First-principles data

amorphous indium gallium zinc oxide with an atomic ratio of In:Ga:Zn = 3:2:1, Zn atom (bonded to 4 O; 3.79 Å from the defect) at an O vacancy (charge +2; the missing O was bonded to 2 In and 1 Ga; nearest metals In at 2.2 Å, Ga at 2.3 Å, In at 2.6 Å, In at 3.0 Å and Ga at 3.4 Å); r2SCAN (remark: such values missed their lab check; a learned potential made the glass); zinc-67 quadrupolar coupling C_Q: 21.1 MHz; asymmetry parameter of the nuclear quadrupole interaction: 0.34
SiH3(NEt2) adsorbed on TiN(111), with a full layer of NH in the places of the next N, molecularly adsorbed at 1.08 per nm²; r2SCAN+rVV10 (remark: not checked against measurements; an idealized termination); ΔE_ads (negative means binding): -0.59 eV
gas-phase dissociative electron attachment e⁻ + AlCl2(OSiMe3) → AlCl2⁻ + OSiMe3; PBE0-D3(BJ)//ωB97X-D3(BJ) (remark: not checked against measurements); thermochemical threshold Eth(0 K): 3.22 eV
CH2C(C)CH2* → CH2CCH2* + C* on the Al-terminated θ-CuAl2 (001) surface; harmonic transition-state theory on r2SCAN+rVV10//rev-vdW-DF2 (remark: the same calculation in rev-vdW-DF2 missed its lab check on barriers; the saddle has no imaginary mode on a rigid slab; a much lower path may exist); log10 of the reverse reaction rate per site in s⁻¹ at unit coverages and 300 °C: 1.2
a-InZnO (In:Zn = 1:3), O atom (bonded to 1 In and 3 Zn at 1.97 to 2.11 Å), quenched structure 1, no defects; r2SCAN (remark: such values missed their lab check; a learned potential made the glass); oxygen-17 quadrupolar coupling C_Q: -2.39 MHz; asymmetry parameter of the nuclear quadrupole interaction: 0.65
GaP model cluster GaCl2(H2O)-PH2 at the second transition state of its gallium–phosphorus bond scission by H3PO4 in aqueous medium, 3 further explicit waters, etchant at 1 mol/L, a path on which the metal first binds the new group; at this point: 2 H transfers; B3LYP-D4/C-PCM; length of the Ga–P bond to the leaving group: 2.352 Å; magnitude of the imaginary frequency ν‡: 1112 1/cm
p(2×1)-O/Mo(110) (0.5 ML, threefold hollow), surface Mo atom (bonded to O and 10 Mo, and to 2 N of the adsorbate; 1.1 Å below the adsorbate-free surface's top heavy atom) beside intact adsorbed benzotriazole, coverage = 0.89/nm2; r2SCAN ΔSCF on r2SCAN+rVV10 geometries (remark: its lab check passed, but had no case like this); molybdenum 3d5/2 electron binding energy below the Fermi level after calibration against a single experimental peak: 228.21 eV; Mo 3d5/2 chemical shift referenced to the substrate's own Mo 3d5/2 line: 0.31 eV; initial-state part of BE(Mo 3d5/2) − BE(substrate Mo 3d5/2): 0.46 eV; final-state (screening) contribution to the Mo 3d5/2 binding energy shift from the substrate line: -0.15 eV
adsorbed CH3CCH on Al/Ni-terminated NiAl(110); rev-vdW-DF2 (remark: this method missed its lab check on binding energies); Gibbs adsorption energy within the harmonic approximation at 200 °C and 10 Pa: -0.71 eV; Gibbs adsorption energy within the harmonic approximation at 300 °C and 10 Pa: -0.44 eV; Gibbs adsorption energy within the harmonic approximation at 400 °C and 10 Pa: -0.18 eV
a-InZnO (In:Zn = 5:1), In atom (bonded to 5 O; to 6 O without the defect; 2.75 Å from the defect) at interstitial H (charge +1; as a hydroxyl; nearest metals Zn at 2.2 Å, In at 2.5 Å, In at 2.5 Å, Zn at 2.7 Å and In at 2.8 Å); LAK on r2SCAN geometries (remark: such values missed their lab check, which had only other elements; a learned potential made the glass); ¹¹⁵In NMR quadrupolar coupling parameter C_Q: 251 MHz
N on O's site in amorphous In-Ga-Zn oxide (In:Ga:Zn = 1:3:2), at an O site originally bonded to Ga at 1.85 Å, In at 2.09 Å, In at 2.09 Å; HISS (remark: a learned potential made the glass; not checked against measurements, and a related check on crystals missed; one site in one model); (1+/1-) charge transition level below the CBM: 1.03 eV; (1+/1-) charge transition level above the VBM: 2.81 eV
hydrogen-terminated silicon (110) with one Si-H bond per top-layer atom, etch step (*Si)(*SiH)2SiF + F2(g) → (*Si)(*SiH)SiF2 + *SiHF (F2 breaking the Si-Si chain bond), lateral cell size: 1.25 nm²; r2SCAN+rVV10 (remark: the molecule's second half may instead land elsewhere or escape); outward dipole moment of the cell with the products adsorbed, relative to the unreacted surface: -0.08 e Å
W (110), bare, (cyclopentadienyl)trimethoxohafnium adsorbed on a full inhibitor layer of (dimethylamino)trimethylsilane (bound by SiMe3(NMe2) → SiC5H14N* + ½ H2; 2.0 per nm²), less one molecule per cell,, at a gas pressure of 10 Pa, in a 1.48 nm² simulation cell; transition-state theory on optB88-vdW//r2SCAN+rVV10 (remark: not checked against measurements; with estimated vibrations); log10(equilibrium coverage) of the molecularly adsorbed species at 250 °C, as a fraction of sites and with reactions neglected: 0.0
amorphous indium gallium zinc oxide with an atomic ratio of In:Ga:Zn = 2:1:2, O atom (bonded to 1 Ga and 3 Zn; 3.37 Å from the defect) at an O vacancy (charge 0; the missing O was bonded to 2 In and 2 Zn; nearest metals Zn at 1.6 Å, Zn at 1.7 Å, In at 1.9 Å, In at 2.6 Å and Ga at 3.4 Å); LAK on r2SCAN geometries (remark: such values missed their lab check; a learned potential made the glass); oxygen-17 quadrupolar coupling C_Q: -1.88 MHz
cubic WN (Pm-3m, no. 221), substitutional Al on the W site (Al(W)); PBEsol on r2SCAN geometries (remark: not checked against measurements); solution energy of Al relative to bulk Al and bulk W: 0.75 eV
an extra Ru atom in amorphous Zr41Si11N48, relaxed from the largest voids, mean over sites; r2SCAN (remark: a learned potential made the glass); Bader charge of Ru at the saddle point of the lowest-barrier hop: -1.02 e; V_Bader(Ru) at the lowest-barrier saddle point: 22.7 Å3; magnetic moment of Ru at the saddle point of the jump with the lowest migration barrier: 0.0 μ_B; nearest-neighbour distance of Ru at the saddle point of the lowest-barrier hop: 2.23 Å
non-crystalline InGaZnO4, In atom (with a share of the trapped electrons; neighbours O at 2.12, 2.15 and 2.19 Å; nearest metal Zn at 2.63 Å; 3.6 Å from the defect) at interstitial H (charge -1; as a hydroxyl; nearest metals Ga at 2.2 Å, Zn at 2.4 Å, Ga at 2.4 Å, In at 2.9 Å and Ga at 3.0 Å); LAK on r2SCAN geometries (remark: such values missed their lab check, which had only other elements; a learned potential made the glass; metals trap two of the electrons, and in HSE06 such forms are almost never as stable as charge +1; includes a lasting rearrangement of the glass); ¹¹⁵In NMR quadrupolar coupling parameter C_Q: -254 MHz; asymmetry parameter of the nuclear quadrupole interaction: 0.24
amorphous indium gallium zinc oxide with an atomic ratio of In:Ga:Zn = 4:1:1, O atom (bonded to 3 In and 1 Zn; 3.98 Å from the defect) at an O vacancy (charge +2; the missing O was bonded to 3 In and 1 Ga; nearest metals In at 2.2 Å, In at 2.3 Å, In at 2.4 Å, Ga at 2.4 Å and In at 3.1 Å); HSE06 on r2SCAN geometries (remark: such values missed their lab check; a learned potential made the glass); oxygen-17 quadrupolar coupling C_Q: 1.35 MHz
antipolar orthorhombic (Pbca) Hf0.5Zr0.5O2 with Nb on 6.25% of the cation sites and N on 3.12% of the anion sites, stress-free, one quasi-random Hf15Zr15Nb2O62N2 cell; LDA (remark: not checked against measurements); total energy difference with respect to the polar Pca2_1 polymorph: -15.8 meV per formula unit
baddeleyite-type HfO2, F–H defect pair (F(O)–H(i)), charge 0, on the O site with 3 Hf at 2.04 to 2.14 Å, atom: F with 3 Hf at 2.15 to 2.28 Å and 5 O at 2.52 to 2.64 Å, part of the defect; PBEsol ΔSCF on r2SCAN geometries (remark: such values missed their lab check, which had only other elements); F 1s core-level binding energy shift relative to substitutional F on the O site in charge state +1: -0.56 eV
gaseous Fe(CO)4(NH3), name: amminetetracarbonyliron; ωB97M-V//ωB97X-D3(BJ); Fe 3d component of the MO emptied upon vertical ionization: 61 %; C 2p component of the MO emptied upon vertical ionization: 19 %; O 2p component of the MO emptied upon vertical ionization: 13 %; C 2s component of the MO emptied upon vertical ionization: 4 %; root-mean-square orbital radius r_rms of the electron removed by vertical ionization: 1.5 Å
a shorted capacitor of polar (Pca21) Hf0.5Zr0.5O2 (001) between W(110) electrodes, 8 cation planes thick, ordered alloy, bcc W strained to fit the film, abrupt single-domain model, polarization counted from cubic fluorite, with Nb in place of all the outermost cations and 1/2 O added for each outermost cation at its top interface, polarized toward the top interface, planes counted from the interface that the polarization points away from; r2SCAN+rVV10 (remark: not checked against measurements); DOS(EF) of cation plane 7: 0.017 per eV per cation; DOS(EF) of cation plane 8: 0.34 per eV per cation
cubic Mo3Al (Pm-3n, no. 223), free-standing [111] NW (diameter 0.42 nm), Al2Mo6 per period, 8 atoms in total; RPBE on rescaled r2SCAN geometries (remark: not checked against measurements; partly reconstructed from the ideal cut); excess energy with respect to bulk at 0 K: 2.239 eV atom⁻¹; energy relative to bulk, normalised to the nominal surface area (T = 0 K): 2.47 J/m^2
amorphous In-Ga-Zn oxide (In:Ga:Zn = 5:1:3), O atom (bonded to 2 In and 2 Zn; 3.26 Å from the defect) at an O vacancy holding two H (charge 0; as two H on metals; the missing O was bonded to 2 In and 1 Zn; nearest metals In at 2.1 Å, In at 2.1 Å, Zn at 2.2 Å, In at 3.2 Å and Zn at 3.2 Å); r2SCAN (remark: not checked against measurements; a learned potential made the glass; with the core hole its sign may differ); initial-state chemical shift of the O 1s binding energy from its mean in the defect-free film: -0.47 eV; initial-state O 1s core-level binding energy shift relative to the same atom in the defect-free structure: -0.06 eV
product complex of the gas-phase oxygen transfer MoCl4 + N2O → MoOCl4 + N2, 2S+1 = 3; ωB97M-V//ωB97X-D3(BJ) (remark: not checked against measurements); relative enthalpy at 298 K (vs. separated reactants): -165.5 kJ/mol
adsorbed CH2C(O)CHC(CH)O on Ru(10-11); optB88-vdW//rev-vdW-DF2 (remark: the same calculation in rev-vdW-DF2 missed its lab check); formation energy relative to CH4(g), H2O(g) and H2(g): 4.11 eV
4H-SiC, O–vacancy defect pair (O(C)–V(Si)), minimum-energy configuration at every charge state; DD-r2SCAN (remark: not checked against measurements); lowest eigenvalue of the elastic dipole tensor in charge state -1, with the Fermi level at the VBM (positive for lattice expansion): -5.2 eV; elastic dipole tensor, middle principal component, q = -1, EF at VBM, positive if the defect expands the lattice: 0.7 eV; highest principal component of the elastic dipole tensor, P_max (charge state -1, Fermi level at the valence band maximum, positive for expansion of the host): 4.2 eV
polar orthorhombic Hf0.5Zr0.5O2 with Ce substituting for 18.8% of the cations, stress-free, single Hf13Zr13Ce6O64 special quasirandom structure, lowest-barrier path found without constraints for polarization reversal in 32 formula units; r2SCAN+rVV10 (remark: not checked against measurements); energy barrier to polarisation reversal, ΔEb: 19.5 meV per formula unit
wurtzite GaN with In on 33.3% of the cation sites, (0001) film at +3% biaxial strain, one quasi-random Ga32In16N48 cell, lowest unconstrained path found for polarization reversal in 48 formula units; r2SCAN (remark: not checked against measurements); energy barrier to polarisation reversal, ΔEb: 91.0 meV per formula unit
Sc-doped wurtzite GaN with Sc on 8.33% of cation sites, (0001)-oriented film at -2% biaxial strain, single Ga44Sc4N48 special quasirandom structure; r2SCAN+rVV10; mean qB(Ga): 1.67 e; mean qB(Sc): 1.89 e; mean qB(N): -1.68 e
second transition state in the aqueous cleavage of the Si-O bond of SiF-O at a corner of the cage Si4O6, whose other corners bear H (a cluster model of SiO2) by H3PO4, 3 further explicit waters, etchant at 1 mol/L, associative path; at this point: Si-O forms; ωB97M-V/SMD//B3LYP-D4; Wiberg bond order between the central Si and the leaving O: 0.62; IAO-derived charge of the silicon center: 1.90 e; IAO partial charge of the leaving oxygen atom: -1.00 e; Wiberg index for the partially formed Si-O bond: 0.04
isolated system of one neutral gold atom and one neutral mercury atom, lowest-energy state found, separate α and β spatial orbitals; scalar-relativistic LDA (remark: unlike r2SCAN's); number of unpaired electrons (nα − nβ) at r = 0.45 Å: 3
zinc-blende Si0.5Ge0.5, vacancy on the Ge sublattice (V(Ge)), an ordered alloy, charge -1, spin 1/2, about Cs symmetry, nucleus: Si with 4 Ge at 2.40 Å, 4.1 Å from the atom with the most spin, mean of 2 alike; HSE06 (remark: a lower, rearranged state exists; the state is in doubt; the ground state is unsure); Voronoi spin population of the atom: 0.019 electrons; net s-electron spin within the atom's projector augmented-wave sphere: 0.001 electrons; p-projected spin magnetization within the atom's PAW sphere: 0.008 electrons